Calculated properties

Compound; Space group; Case; Method; Remark; Energy of substitution [eV]
tetragonal MgSn₃; I4/mmm; point defect In_{Sn} (site 2 of 2), 1/24 substitution; DFT-HSE06; -; -0.24
monoclinic Pt₂SSe₂Te; Cm; point defect I_{S} (site 1 of 2), 1/6 substitution; PET-MAD-S 1.6 (machine-learned potential); doubtful: it includes the strain energy of another functional's geometry; 0.52
tetragonal MgY₄Ga₃; P4/mmm; point defect Ag_{Mg}, 1/4 substitution; DFT-PBEsol; -; -0.55
InGa3P3Sb; Pmm2; As substituting for Sb, 1 in 4; DFT-r2SCAN; -; -0.70
orthorhombic YCuSnS₃; Ama2; point defect Cd_{Cu}, 1/6 substitution; BEEF-vdW; doubtful: it includes the strain energy of another functional's geometry; 1.39
tetragonal Ta₄W₅Mo; P4/mmm; point defect Zr_{Ta} (site 1 of 2), 1/16 substitution; SG4; doubtful: it includes the strain energy of another functional's geometry; 0.84
tetragonal Ag₆SiSO₈; I4₁/amd; point defect Nb_{Ag} (5-fold site), 1/12 substitution; DFT-r2SCAN; -; -1.92
rhombohedral LaY₃O₆; R3; point defect Lu_{La}, 1/4 substitution; r2SCAN+D3(BJ); doubtful: it includes the strain energy of another functional's geometry; -0.22
rhombohedral Mg₂AuZn₃; R3̄m; point defect Cu_{Mg}, 1/8 substitution; DFT-HSE06; doubtful: it includes the strain energy of another functional's geometry; 0.54
triclinic Y₆P₃TeSe₂; P1̄; point defect Cl_{P} (site 2 of 2), 1/9 substitution; r2SCAN+SOC; doubtful: it includes the strain energy of another functional's geometry; 1.00
L12 AuCu3; Pm-3m; W substituting for Cu, 1 in 24; PET-OMAD-S (machine-learned potential); -; 1.99
TiSi2C3; Cm; Bi substituting for Si (site 1 of 4), 1 in 16; r2SCAN+D3(BJ); -; 4.75
cubic La₅Ru₃Ga₂; I2₁3; point defect Ge_{Ga}, 1/8 substitution; DFT-HSE06; -; -0.33
Ta2WVS8; P-6m2; Bi substituting for Ta, 1 in 6; rVV10; -; 4.84
L10 NiPt; -; point defect Ir_{Pt}, 1/16 substitution; DFT-r2SCAN; doubtful; 0.47
Ga7PAs2Sb4; Cm; S substituting for As (site 2 of 2), 1 in 6; DFT-PBEsol; doubtful; 0.00
monoclinic Ca₄O₃F₂; C2/m; point defect S_{O} (6-fold site), 1/9 substitution; MACE-MPA-0 (machine-learned potential); -; 2.86
monoclinic CuHgF₅; C2/m; point defect Ag_{Hg}, 1/4 substitution; vdW-DF2; doubtful: it includes the strain energy of another functional's geometry; 0.39
cubic Ti₂Ni; Fd3̄m; point defect Hf_{Ti} (6-fold site), 1/16 substitution; PET-OMat-S (machine-learned potential); -; 0.28
Mo4GaSe8; I-4m2; Te substituting for Se (3-fold site), 1 in 16; AM05; doubtful: it includes the strain energy of another functional's geometry; 0.95
monoclinic Hf₄Zr₃C₂N₅; Cm; point defect S_{C} (next to 3 Hf and 3 Zr), 1/6 substitution; PET-OMAD-S (machine-learned potential); -; -0.29
purple plague (AuAl2); Fm-3m; Ni substituting for Au, 1 in 8; SOGGA11; -; 0.36
hexagonal TiIrGe; P6₃/mmc; point defect Ta_{Ti}, 1/12 substitution; SG4; doubtful: it includes the strain energy of another functional's geometry; 0.88
Ge2Sb4Se3Te5; Cm; As substituting for Se (next to 3 Sb), 1 in 9; PET-OMAD-S (machine-learned potential); doubtful: it includes the strain energy of another functional's geometry; 0.44